First-principles data

- CsLi2Cl3 (Immm): DFT-PBEsol theoretical band gap 5.3 eV
- Pt2Cu2Al (I4/mmm, no. 139): DFT-HSE06 theoretical band gap 0.0 eV